We ran r²SCAN on interstitial H in amorphous InGaZnO4 (cooling rate of 270 × 10¹² K/s) (charge -1, H bonded to an O whose In neighbours lie at 2.14 and 2.45 Å, next O at 2.08 Å from the H) (remark: a learned potential made the glass; this method's wavenumbers just missed their lab check) and found that its ω(O-H), harmonic stretch is 3643 cm^-1, its O–H distance is 0.970 angstrom and its Bader charge of H is 0.58 e.